Calculations on Pt7Ga (Fm-3m) with PET-OMat-S (machine-learned potential) yield a ΔHf of -0.22 eV atom⁻¹.
Calculations on SrPtWO6 (P312) with DFT (LDA) yield a ΔHf of -2.16 eV atom⁻¹.
Calculations on PdAuSn4 (P4/mmm) with mBEEF yield a ΔHf of -0.34 eV atom⁻¹.
With DFT (r2SCAN), we obtain for ordered Sn0.5Ge0.5P0.5As0.5 (R3m) a ΔHf of 0.15 eV atom⁻¹.
With DFT-PBEsol, we obtain for Ru5Ir (P-62m) a ΔHf of -0.04 eV atom⁻¹.
Calculations on TiMn7Ge4 (C2/m) with PET-OMat-S (machine-learned potential) yield a ΔHf of -0.16 eV atom⁻¹.
With hybrid DFT (HSE06), we obtain for AgCu5 (Pmmm) a ΔHf of 0.04 eV atom⁻¹.
With r2SCAN+SOC, we obtain for W2TiC2Si (Amm2) (remark: doubtful: it includes the strain energy of another functional's geometry) a ΔHf of -0.15 eV atom⁻¹.
With hybrid DFT (HSE06), we obtain for ordered Pb2CdS1.5Se1.5 (C2/m) a ΔHf of -0.58 eV atom⁻¹.
Calculations on Hg6S2SeTe3 (P3m1) with DFT (r2SCAN) yield a ΔHf of -0.18 eV atom⁻¹.
Calculations on SrAg2GeS3Se (P1) with PET-OMat-S+D3(BJ) (machine-learned potential) yield a ΔHf of -0.79 eV atom⁻¹.
Calculations on InSbTeSSe (Pm) with optB88-vdW yield a ΔHf of -0.21 eV atom⁻¹.
With DFT-PBEsol, we obtain for NaMg2AlSe4 (I-42m) a ΔHf of -1.09 eV atom⁻¹.
Calculations on Nb3W3Ge2Si (P-62m) with rev-vdW-DF2 (remark: doubtful: it includes the strain energy of another functional's geometry) yield a ΔHf of -0.27 eV atom⁻¹.
Calculations on CaLiSb (I4/mmm) with WC yield a ΔHf of -0.86 eV atom⁻¹.
Calculations on Pt3Au2 (R-3m) with hybrid DFT (HSE06) yield a ΔHf of 0.02 eV atom⁻¹.
With hybrid DFT (HSE06), we obtain for NbIr2Cu (P4/mmm) a ΔHf of -0.43 eV atom⁻¹.
Calculations on Al5N3O3 (Pmm2) with DFT (r2SCAN) yield a ΔHf of -2.28 eV atom⁻¹.
Calculations on La3YLu2Sb3Bi3 (Cm) with DFT (r2SCAN) yield a ΔHf of -1.27 eV atom⁻¹.
Calculations on Mg3HgSe4 (P-43m) with DFT-PBEsol yield a ΔHf of -0.95 eV atom⁻¹.
Calculations on Zr3VCo2 (Fmm2) with MACE-MPA-0 (machine-learned potential) yield a ΔHf of -0.16 eV atom⁻¹.
Calculations on NbAuAl (P63/mmc) with r2SCAN-L yield a ΔHf of -0.25 eV atom⁻¹.
With hybrid DFT (HSE06), we obtain for GaAsO4 (Cmmm) (remark: doubtful: it includes the strain energy of another functional's geometry) a ΔHf of -1.54 eV atom⁻¹. As measured, GaAsO4 (P3121) has a formation enthalpy of -240.6 kcal/mol (298 K).
With MS1, we obtain for NiC2N2S2 (P-1) (remark: doubtful: it includes the strain energy of another functional's geometry) a ΔHf of 0.14 eV atom⁻¹. Experiment gives NiC2N2S2 (C2/m) a formation enthalpy of 22.8 kcal/mol (298 K).